First-principles data

Task: estimate the r2SCAN+rVV10 result for the reaction O-SiMe3* + Al2Me6 → O-Al2Me5* + SiMe4 (inhibitor's displacement; following O-H* + SiMe3(NMe2) → O-SiMe3* + HNMe2; the grafted Si is bonded to one O of the surface) on hydroxylated α-Al₂O₃(0001) with 15.3 bridging OH/nm² (1.37 nm² simulation cell) (remark: not checked against measurements; a higher saddle may lie on the way; a lower path may exist; crowded by its periodic images; other bonds change too).
Answer: activation energy with respect to the adsorbed reactant 2.65 eV, ETS − E(separated reactants) 1.90 eV, reverse reaction barrier relative to the adsorbed product state 3.07 eV and overall activation energy, largest rise from any state to a later one, with desorption included 2.65 eV

Q: What does HSE06-D3(BJ)//r2SCAN+rVV10 give for the etch step *OH + *OH → *O + H2O(g) (H2O forming from OH and a neighbouring OH; once the site has reacted with 2 HBr) on bare monoclinic HfO2(001) (1.06 nm² cell) (remark: not checked against measurements; the initial surface may have a lower form; the surface is metastable, as it has a lower form)?
A: The activation barrier is 1.40 eV and the overall energy barrier, desorption included (largest energy rise from any state to any later state) is 1.81 eV.

Q: What does HSE06-D3(BJ)//r2SCAN+rVV10 give for the etch step (*O)2Si(CH3)2 + HF(g) + NH3(g) → (*O)2SiF(CH3) + CH4(g) + NH3(g) (HF replacing CH3, with NH3 as the proton's relay) on a-SiO₂ with 4.1 Si-CH₃ groups/nm² (at the silicon atom that originally has 1.64 and 1.65 Å Si-O bonds and 1.84 and 1.85 Å Si-C bonds, losing the 1.84 Å bond, 1.45 nm² per cell) (remark: r2SCAN+rVV10 missed its lab check on barriers; a higher saddle may lie on the way; may include the release of crowding strain; one patch of a glass that a learned potential made; one site of one small amorphous model)?
A: The reaction barrier measured from the adsorbed initial state is 1.59 eV, the energy of the transition state with respect to the infinitely separated reactants is 0.52 eV and the activation energy of the reverse reaction starting from the adsorbed products is 2.78 eV.

Q: What does r2SCAN+rVV10 give for the reaction IiPr → C9H15N2* + H* (by C-H scission; IiPr = 1,3-diisopropylimidazol-2-ylidene) on bare W(110) (1.13 nm² cell) (remark: this method missed its lab check on barriers)?
A: The energy barrier with respect to the adsorbed state is 0.52 eV and the energy of the transition state with respect to the separated reactants is -3.53 eV.

Q: What does rev-vdW-DF2//r2SCAN+rVV10 give for the reaction N-BCl2* + NH3 + NH3 → N-BCl(NH2)* + NH3·HCl (co-reactant's ligand exchange; following N-H* + BCl3 → N-BCl2* + HCl; the grafted B is bonded to one NH of the surface) on β-Si₃N₄(0001) substrate with reactive-site densities of 6.0 NH₂/nm² and 6.0 NH/nm² (1.50 nm² simulation cell) (remark: r2SCAN+rVV10 missed its lab check on barriers)?
A: The activation energy with respect to the adsorbed reactant is 0.41 eV, the ETS − E(separated reactants) is -0.84 eV and the reverse reaction barrier relative to the adsorbed product state is 0.56 eV.

Q: What does RPBE//r2SCAN+rVV10 give for the reaction C2H5* → H* + C2H4(g) (β-hydride elimination; the group's β H atom goes to a surface As atom that is bonded to its site) at the two atoms of one dimer (As-C2H5 and bare As) on otherwise clean GaAs(001)-c(4×4)β (middle dimer of the dimer group, 1.28 nm² slab cell) (remark: not checked against measurements; a higher saddle may lie on the way; a lower path may exist; the saddle covers only part of the step)?
A: The activation barrier is 1.66 eV.

Q: What does HSE06-D3(BJ)//r2SCAN+rVV10 give for the reaction BH3(g) → BH2* + H* (dissociative adsorption) at the two atoms of the upper terrace's last dimer (bare Si and bare Si) on clean vicinal Si(001)-2×1 with rebonded SB steps (4.73 nm² simulation cell) (remark: r2SCAN+rVV10 missed its lab check on barriers; the steps were kept buckled, though a level form with spins is lower in some methods)?
A: The activation energy with respect to the adsorbed reactant is 0.10 eV, the ETS − E(separated reactants) is -2.02 eV and the reverse activation energy is 0.01 eV.

Task: estimate the HSE06-D3(BJ)//r2SCAN+rVV10 result for the etch step *Al + *NH2 + HF(g) + NH3(g) → *Al-F + NH3(g) + NH3(g) (HF turning NH2 into NH3, with NH3 as the proton's relay) on AlN(0001), with NH2 on three in four of the top Al atoms and NH3 on the rest (1.00 nm² cell) (remark: not checked against measurements; the polar slab has an unscreened field).
Answer: reaction barrier measured from the adsorbed initial state 1.49 eV, energy of the transition state with respect to the infinitely separated reactants 0.44 eV and activation energy Ea of the reverse reaction from an intermediate 0.41 eV

Q: What does HSE06-D3(BJ)//r2SCAN+rVV10 with a ωB97M-V cluster correction give for the reaction SiH2Cl2(g) → SiHCl2* + H* (dissociative adsorption) at the two atoms of one dimer (bare Ge and bare Ge) on otherwise chlorine-covered germanium (001)-(2×1) surface (2.56 nm² simulation cell) (remark: r2SCAN+rVV10 missed its lab check on barriers)?
A: The activation energy with respect to the adsorbed reactant is 1.11 eV, the ETS − E(separated reactants) is 0.26 eV, the reverse activation energy is 1.98 eV and the energetic span δE, max(Ej − Ei) with state j after state i is 1.11 eV.

Task: estimate the optB88-vdW//r2SCAN+rVV10 result for the reaction Hf(NO3)4 → Hf(NO3)3* + NO3* on amorphous MoO3 with 4.1 OH per nm² (a model of molybdenum's native oxide) (1.46 nm² cell) (remark: r2SCAN+rVV10 missed its lab check on barriers; a higher saddle may lie on the way; an unconfirmed saddle; one patch of a glass that a learned potential made).
Answer: energy barrier with respect to the adsorbed state 1.47 eV and energy of the transition state with respect to the separated reactants 0.10 eV

Task: estimate the rev-vdW-DF2//r2SCAN+rVV10 result for the reaction SiH4(g) → SiH3* + H* (dissociative adsorption; SiH3 goes to the Sn atom and H to the Ge atom) at neighbouring atoms of two dimers in one row (bare Ge and bare Sn) on clean Ge(001)-2×1 (2.56 nm² cell) (remark: r2SCAN+rVV10 missed its lab check on barriers).
Answer: activation energy with respect to the adsorbed reactant 0.74 eV, ETS − E(separated reactants) 0.46 eV, reverse activation energy 1.09 eV and energetic span δE, max(Ej − Ei) with state j after state i 0.74 eV

Task: estimate the ωB97M-V//r2SCAN+rVV10 result for the etch step (*Ge)GeF3 + HF(g) → *GeH + GeF4(g) (HF breaking the last Ge-Ge back bond; once the site has reacted with 2 HF) on Si₀.₅Ge₀.₅(100)-(2×1) with its dimer atoms each bearing one H (in-plane supercell area: 1.22 nm2) (remark: r2SCAN+rVV10 missed its lab check on barriers; a lower path may exist; one random arrangement of the alloy).
Answer: reaction barrier with respect to the adsorbed reactant 2.42 eV, ETS − E_separated reactants 2.02 eV and activation energy of the reverse reaction, measured from the adsorbed products 1.94 eV